- Ti2Mo2C3 (No. 12), (001) plane strained biaxially by +2.25%: r²SCAN calculated E_g 0.0 eV
- Sr2SbSnP (No. 11), with the lattice vectors of Sr2SbSnAs: HSE06 calculated minimum direct band gap 1.120 eV
- In2CO (No. 122): vdW-DF-cx density of states within about 0.2 eV of the Fermi energy 0.123 states/eV per atom
- Pd6Au2CdAg3 (I4mm): PBEsol average volume per atom 16 Å³ per atom
- Pb3Sn3S4Se2 (No. 156), uniaxial strain ε = +1% along [0001]: r²SCAN lowest Γ-point phonon frequency excluding acoustic modes (imaginary reported as negative) 16.78 1/cm
- MgTiCu4 (No. 216), with the lattice vectors of MgHfCu4: PBEsol (remark: without LO-TO splitting) highest phonon wavenumber at q = 0 (without LO–TO splitting) 319 1/cm
- Ga5PSb4 (No. 82): HSE06 calculated E_g 1.1 eV
- TiPdCoGa (F-43m): r²SCAN (remark: without LO-TO splitting) highest phonon wavenumber at q = 0 (without LO–TO splitting) 247 1/cm
- BaCaPd4Zn4 (No. 65): MACE-MPA-0 (machine-learned potential) bulk modulus K 60 GPa
- TiPtTe4 (P-3m1): r²SCAN+D3(BJ)-ATM average volume per atom 27 Å³ per atom
- ZrSnSSe3 (P3m1): r²SCAN+D3(BJ)-ATM calculated E_g 0.9 eV
- Cr2CSn (No. 194): SevenNet-0 (machine-learned potential) average volume per atom 13 Å³ per atom